According to PBE, Hf4AuMgAl6 [C2/m] has a mean density of states in a window of roughly ±0.4 eV centred on E_F of 0.569 states/eV per atom.

According to rev-vdW-DF2, Mo3ReSe8 [Pmm2] (on the lattice of Mo3ReS8) has a mean density of states in a window of roughly ±0.4 eV centred on E_F of 0.245 states/eV per atom.

According to PBE, NbMoSi4 [Cmme] has a mean density of states in a window of roughly ±0.4 eV centred on E_F of 0.285 states/eV per atom.

According to rSCAN, ZrNbO4 [P2_1/m] (remark: doubtful) has a mean density of states in a window of roughly ±0.4 eV centred on E_F of 0.537 states/eV per atom.

According to PBE, Ti5HfCN5 [Cm] has a mean density of states in a window of roughly ±0.4 eV centred on E_F of 0.365 states/eV per atom.

At the rSCAN level, NbTi3Si8 [Pmm2] (+2% uniaxial strain along [100], other dimensions held) (remark: doubtful: the average over energy may be far from the value at the Fermi level itself, and can even change the other way) shows a mean density of states in a window of roughly ±0.4 eV centred on E_F of 0.313 states/eV per atom.

At the PBEsol level, Nb3WO8 [C2/m] (-2.25% biaxial strain in the (001) plane) shows a mean density of states in a window of roughly ±0.4 eV centred on E_F of 0.418 states/eV per atom, a ΔE vs. the undeformed cell of 10.46 meV per atom and a mean biaxial stress (tension positive) of -6.674 GPa.

At the PBEsol level, Ti5Mo2C3N4 [Cm] (+3% biaxial strain in the (001) plane) shows a mean density of states in a window of roughly ±0.4 eV centred on E_F of 0.437 states/eV per atom and a mean biaxial stress (tension positive) of 15.41 GPa.

According to PBEsol, Cr2MoN3 [P-62c] has a mean density of states in a window of roughly ±0.4 eV centred on E_F of 0.676 states/eV per atom, a near-E_F spin polarization of 13.45 % and a largest local spin magnetic moment μ_spin of 0.822 Bohr magnetons.

According to PBE, Ga6PNAs3Sb [Cm] has a mean density of states in a window of roughly ±0.4 eV centred on E_F of 0.088 states/eV per atom.

At the PBEsol level, Ti2PtNiSi2 [Pmn2_1] (+1.5% biaxial strain in the (010) plane, other dimensions held) shows a mean density of states in a window of roughly ±0.4 eV centred on E_F of 0.509 states/eV per atom, a ΔE vs. the undeformed cell of 8.497 meV per atom and a mean biaxial stress (tension positive) of 6.600 GPa.

According to SCAN, CrRe2O9 [P4/mmm] (on the lattice of WRe2O9) (remark: doubtful) has a mean density of states in a window of roughly ±0.4 eV centred on E_F of 0.249 states/eV per atom.

According to r2SCAN, Ga3N2As [P3m1] has a mean density of states in a window of roughly ±0.4 eV centred on E_F of 0.099 states/eV per atom.

At the r2SCAN level, CaNi2Se4 [Fd-3m] shows a mean density of states in a window of roughly ±0.4 eV centred on E_F of 0.486 states/eV per atom, a near-E_F spin polarization of 91.60 % and a largest local spin magnetic moment μ_spin of 0.884 Bohr magnetons.

According to WC, Hf3CN2 [Cmcm] has a mean density of states in a window of roughly ±0.4 eV centred on E_F of 0.243 states/eV per atom.

According to PBEsol, Co3Ni2Si10 [C2/m] (-2% uniaxial strain along [100]) has a mean density of states in a window of roughly ±0.4 eV centred on E_F of 0.218 states/eV per atom, a ΔE vs. the undeformed cell of 4.132 meV per atom and a uniaxial stress (tension positive) of -5.339 GPa.

At the r2SCAN level, Ru2PtAg [P3m1] (at 12 GPa) shows a mean density of states in a window of roughly ±0.4 eV centred on E_F of 0.628 states/eV per atom.

At the PBEsol level, ZrTa8AlC6 [P-6m2] shows a mean density of states in a window of roughly ±0.4 eV centred on E_F of 0.387 states/eV per atom.

According to WC, HfZr2Ti3N6 [Cm] has a mean density of states in a window of roughly ±0.4 eV centred on E_F of 0.372 states/eV per atom.

At the r2SCAN level, Ru2IrNiSi8 [P2/m] (+1% biaxial strain in the (001) plane, other dimensions held) shows a mean density of states in a window of roughly ±0.4 eV centred on E_F of 0.405 states/eV per atom, a ΔE vs. the undeformed cell of 3.019 meV per atom and a mean biaxial stress (tension positive) of 3.447 GPa.

According to PBE+D3(BJ), NbWMo2S8 [Cm] (at 1.5 GPa) (remark: doubtful) has a mean density of states in a window of roughly ±0.4 eV centred on E_F of 0.239 states/eV per atom.

According to PBE, Ti3Nb3Al2C4 [P3m1] has a mean density of states in a window of roughly ±0.4 eV centred on E_F of 0.324 states/eV per atom.

At the SCAN level, Fe8CuNi3 [P-3m1] (at 4 GPa) shows a mean density of states in a window of roughly ±0.4 eV centred on E_F of 0.787 states/eV per atom, a near-E_F spin polarization of -65.78 % and a largest local spin magnetic moment μ_spin of 2.731 Bohr magnetons.

According to LDA, Ni2GeSi [P21/m] (+1% biaxial strain in the (001) plane) has a mean density of states in a window of roughly ±0.4 eV centred on E_F of 0.270 states/eV per atom, a ΔE vs. the undeformed cell of 2.237 meV per atom and a mean biaxial stress (tension positive) of 2.933 GPa.